| Formula | Space group | Functional | Remark | Result |
|---|---|---|---|---|
| RbRuH2Cl8 | P-1 | r2SCAN+rVV10 | - | volume per atom 23 Å³ per atom |
| Zr4Ni3Rh | Pmm2 | r²SCAN | - | small-sphere absorption in water over the 400–700 nm range 13 μm²/μm³; small-sphere absorption in water over the 700–1350 nm range 4.8 μm²/μm³ |
| BaPbTeO6 | P312 | r²SCAN | - | number of electrons in occupied 5p states per Ba atom 5.9; occupied Ba 5p band center relative to the valence band maximum -9.97 eV; number of electrons in occupied 6s states per Pb atom 0.9; occupied Pb 6s band center relative to the valence band maximum -6.64 eV; number of electrons in occupied 6p states per Pb atom 0.9; occupied Pb 6p band center relative to the valence band maximum -3.16 eV |
| Li2TeO3 | P-1 | r2SCAN+rVV10 | - | E_f -1.8 eV/atom |
| V2Pd9Al | P4/mmm | r²SCAN | - | electric field gradient Vzz at V -1.92 ×10²¹ V/m²; V quadrupolar asymmetry parameter ηQ 0.00; size of the V NMR quadrupolar coupling CQ 2.41 MHz; highest NQR transition frequency for V 0.517 MHz; electric field gradient Vzz at Al 0.10 ×10²¹ V/m²; Al quadrupolar asymmetry parameter ηQ 0.00 |
| Pd5AgAu2 | Pbam | r²SCAN | - | interband contribution to ε2 at 3 eV 10; interband contribution to ε2 at 5 eV 4.8 |
| Ni2RhPtSi2 | P4mm | r²SCAN | - | mean ε2 over 800–2500 nm (interband only, no Drude term) 16 |
| Hf4InC3 | P63/mmc | r²SCAN | - | N_5d(EF) of Hf in states/(eV·Hf atom) 0.29; N_5s(EF) of In in states/(eV·In atom) 0.031; N_5p(EF) of In in states/(eV·In atom) 0.14; N_2p(EF) of C in states/(eV·C atom) 0.035 |
| Pd6Cu5Sb | Cmmm | r²SCAN | - | number of electrons in occupied 5p states per Sb atom 3.3; Sb 5p-band center vs. EF (occupied states) -4.98 eV |
| Ti2VNi2Al5 | P4/mbm | r²SCAN | - | magnetic moment 0.0 μ_B/atom |
| SrSi7P10 | P1 | r²SCAN | - | ratio of bulk modulus to shear modulus 1.61; speed of sound (longitudinal) 6.30 km s⁻¹; transverse acoustic velocity 3.67 km s⁻¹; mean sound velocity vm 4.07 km s⁻¹; Debye temperature 444 K; lower limit of lattice thermal conductivity 1.0 W m⁻¹ K⁻¹ |
| LaAg2ZnF8 | P-1 | r²SCAN | - | free-carrier plasma frequency 0.57 eV; √⟨v_F²⟩ 0.55 ×10⁵ m/s; ρ0 × λ 88.9 ×10⁻¹⁶ Ω m²; smallest principal plasma frequency 0.26 eV; ħω_p (max) 0.87 eV; ρ × λ (best axis) 42.4 ×10⁻¹⁶ Ω m² |
| ZnSeO4·H2O | C2/c | r²SCAN | - | ⟨q_Bader⟩(Zn) 1.46 e; ⟨q_Bader⟩(H) 0.65 e; ⟨q_Bader⟩(Se) 3.00 e; ⟨q_Bader⟩(O) -1.15 e |
| Sc2Mn3Ru | C2/m | r²SCAN | - | ⟨V_Bader⟩(Sc) 11.6 Å^3; ⟨V_Bader⟩(Mn) 16.8 Å^3; ⟨V_Bader⟩(Ru) 24.2 Å^3 |
| Ti2Ni3Ir3 | Pmmm | r²SCAN | - | mean ε2 over 800–2500 nm (interband only, no Drude term) 43 |
| AgMgRhF6 | P-31c | r²SCAN | - | number of electrons in occupied 4d states per Ag atom 9.9; occupied Ag 4d band center relative to the valence band maximum -0.89 eV; number of electrons in occupied 4d states per Rh atom 7.1; occupied Rh 4d band center relative to the valence band maximum -2.14 eV; number of electrons in occupied 2p states per F atom 5.7; occupied F 2p band center relative to the valence band maximum -4.76 eV |
| C13H15FO2 | P-1 | r2SCAN+rVV10 | - | volume per atom 8 Å³ per atom |
| BiSnF5 | C2/c | r²SCAN | - | volume per atom 20 Å³ per atom |
| BaCuB2O5 | C2 | r²SCAN | - | E_f -2.4 eV/atom |
| CsNaAgH3 | P21/m | r2SCAN shifted to the HSE06 gap | - | refractive index in the long-wavelength limit 1.88; electronic part of the relative permittivity (εel) 3.55; refractive index at a wavelength of 589 nm 2.00; birefringence Δn at long wavelengths 0.136; double refraction for 589 nm light 0.221; V-number 9.2 |
| C14H14Cu2I2N4 | C2/c | r2SCAN+rVV10 | - | dE_g/dP -43.0 meV/GPa; computed band gap volume deformation potential 0.61 eV; computed volume deformation potential of the minimum direct band gap 0.56 eV; inverse volume compressibility 14.3 GPa |
| Sr3Ca12Zn | P4/mmm | r²SCAN | - | E_f 0.0 eV/atom |
| Ag2ZrF7 | C2/c | r²SCAN | elastically unstable | ρ 6.08 g cm⁻³ |
| zirconium molybdate phosphate (Zr2MoO4(PO4)2) | Pbcn | r²SCAN | - | ⟨q_Bader⟩(Zr) 2.81 e; ⟨q_Bader⟩(Mo) 2.80 e; ⟨q_Bader⟩(P) 3.92 e; ⟨q_Bader⟩(O) -1.36 e |